Computed values

At the r2SCAN level, Co1 H2 O2 (space group C2/m) shows a calculated min. direct gap of 1.53 eV.
At the r²SCAN+rVV10 level, Cs1 Na1 Se3 Sn1 (space group Cmcm) (gap: HSE06, wavelength: 589, thickness: 500) shows a calculated Kane energy at the minimum direct band gap of 0.00 eV.
According to r2SCAN, YMnCu (space group Imma) has a cell volume per atom of 18.4 Å³/atom.
At the r2SCAN level, Ni3Bi2Se2 (space group C2/m) shows a net magnetic moment μ of 0.00 μB per atom.